First-principles data

anatase TiO2 in I41/amd, Co on Ti's site, charge -2, spin 3/2, about C2 symmetry; r2SCAN on HSE06 geometries; combined contribution of all cobalt atoms to the net spin magnetisation: 2.67 electrons; combined contribution of all oxygen atoms to the net spin magnetisation: 0.27 electrons; combined contribution of all titanium atoms to the net spin magnetisation: 0.06 electrons
gaseous ZrCl2(NEtMe), name: dichloro(ethylmethylamido)zirconium; G0W0@ωB97X-D3(BJ)//ωB97X-D3(BJ) (remark: not checked against measurements); BE of occupied level 13 (levels counted from the highest, degeneracies grouped): 16.2 eV; BE of occupied level 14 (levels counted from the highest, degeneracies grouped): 16.4 eV; BE of occupied level 15 (levels counted from the highest, degeneracies grouped): 19.9 eV; BE of occupied level 16 (levels counted from the highest, degeneracies grouped): 21.9 eV; BE of occupied level 17 (levels counted from the highest, degeneracies grouped): 24.0 eV; BE of occupied level 18 (levels counted from the highest, degeneracies grouped): 24.5 eV
α-quartz SiO2(0001) with 9.7 F per nm², after replacing 2.8 O per nm² by 2 F each, 1.44 nm² cell; r2SCAN+rVV10; E_VBM − E_vac for the upper half of the slab: -9.64 eV; conduction band minimum of the slab's upper half relative to vacuum: -2.07 eV
pristine Mo(110), surface Mo atom (bonded to 10 Mo, and to C of the adsorbate; level with the adsorbate-free surface's top heavy atom) beside intact adsorbed Hf(NEt2)4, adsorption density 0.65 nm⁻²; PBEsol ΔSCF on r2SCAN+rVV10 geometries (remark: its lab check passed, but had no case like this); Mo 3d5/2 binding energy (referenced to the Fermi level, calibrated to one measured line): 227.65 eV; Mo 3d5/2 binding energy shift relative to the substrate peak: -0.25 eV
GaP in F-43m, O on P's site at the P core of the 30° Shockley partial, Burgers vector 1/6⟨112⟩, line along ⟨110⟩, glide plane (111), core structure: glide set, with its core atoms paired along the line, one defect per 15.4 Å of line; DFT (r2SCAN) (remark: this method missed its lab check in Si; includes the potential of a charged line, which depends on the cell); segregation energy from the bulk (charge state +1) to the dislocation core (charge state -1), Fermi level at mid-gap, sign chosen so that positive means attraction: 2.17 eV; Eb to the dislocation (q = +1, Eb > 0 attractive): 0.52 eV; Eb to the dislocation (q = -1, Eb > 0 attractive): 2.57 eV
a free-standing (-111) film of 6 cation layers cut from monoclinic (P21/c) ZrO2, with 2 H2O taken up on each face, doped with 1 Al for Zr and 1 interstitial H per 44 Å² cell, dopants in the middle layers; PBEsol on r2SCAN+rVV10 geometries (remark: not checked against measurements); energy of solution of aluminum from corundum and H2O, forming monoclinic ZrO2: 1.006 eV per Al
short-circuited metal-ferroelectric-metal capacitor with (001)-oriented Pca21 Hf0.5Zr0.5O2 and RuAl(110) electrodes, 8 cation planes thick, ordered alloy, CsCl-type RuAl strained to fit the film, abrupt single-domain model, polarization counted from cubic fluorite, with 1/2 O added for each outermost cation at its top interface; r2SCAN+rVV10 (remark: not checked against measurements); change in mean electron barrier of both interfaces on polarization reversal (Pup − P_down): -0.05 eV; Eup − E_down per unit area: -0.24 J m-2; top-electrode bias that makes the up and down polarization states degenerate, to first order: 0.22 V
β-Si3N4(0001) surface with 6.0 NH2 and 6.0 NH groups per nm², N atom (in Cl2H3N2Si; bonded to 2 H and N; accepting an H bond from N, donating an H bond to N) of the adsorbed product of the step N-SiCl3* + N2H4 → N-SiCl2(NHNH2)* + HCl (earlier: SiCl4 binds at N-H and loses Cl as HCl), adsorption density 0.67 nm⁻²; r2SCAN ΔSCF on r2SCAN+rVV10 geometries (remark: not checked against measurements; the product may have lower forms); ΔBE(N 1s) vs. N bonded to 2 H and N in N2H4(g): -1.47 eV; initial-state N 1s binding energy shift with respect to N bound to 2 H and another N in gaseous N2H4: 0.10 eV; relaxation contribution to the N 1s chemical shift, referenced to nitrogen bonded to 2 H and one N in the free N2H4 molecule: -1.57 eV
MeOH adsorbed on hydroxylated monoclinic ZrO2(-111), with 2.3 terminal OH, 2.3 bridging OH and 2.3 H2O per nm², molecular adsorption, coverage 0.75 nm⁻²; r2SCAN+rVV10 (remark: not checked against measurements); Ead (negative values indicate attraction to the surface): -1.18 eV
clean AlN(10-10) slab, band of the C-H stretch of CH3 bonded to N (the highest in wavenumber of 6 such; one mode per cell) at the reacting site after the step Hf(NMe2)4 → Hf(NMe2)3* + NMe2*, cell area 0.9 nm²; rev-vdW-DF2 (remark: the product may have lower forms); average length of the stretching bonds: 1.090 Å
interstitial hydrogen close to the interface between Al2SiO5 and GaN(0001), a-Al2SiO5 on N-face GaN(000-1), interface 2, 2.8 Å into the a-Al2SiO5, 1 O neighbours for q = +1, 1 Al for q = -1; hybrid DFT (HSE06) (remark: one site in one model; a metastable level; not converged with the cell's size; this method missed its lab check); trap energy ET − EV for the 0/-1 transition, with respect to the GaN valence band: 1.54 eV; EC − Et (0/-1, GaN): 1.67 eV; trap energy ET − EV for the 0/-1 transition, with respect to the a-Al2SiO5 valence band: 2.45 eV; thermodynamic transition level (0/-1), energy below the conduction band minimum of amorphous Al2SiO5: 3.26 eV
Si(110) surface with all other sites capped by H, band of the antisymmetric Sn-Cl stretch of Cl bonded to Sn (2 modes per cell) at the reacting site after the step SnCl4(g) → SnCl3* + Cl* (at two bonded surface atoms (bare Si and bare Si)), cell area 1.3 nm²; r2SCAN+rVV10 (remark: the product may have lower forms); intensity-weighted harmonic frequency ΣI_iω_i/ΣI_i: 354 cm-1; harmonic wavenumber ν̃ of the deuterated analogue (D instead of H): 354 cm-1